First-principles data

Compound	Symmetry	System	Theory	Decohesion stress at 2.2 Å opening without atomic relaxation [GPa]
cubic cobalt disilicide	Fm-3m	(111) cleavage through a layer of substitutional Ge on Si sites, C1 fluorite type, Ge density 2.05 nm⁻² (1/4 planar primitive cells), cell kept neutral, split between atomic planes 1.53 Å apart, Si as the outermost layer on each side	DFT-r2SCAN	2.01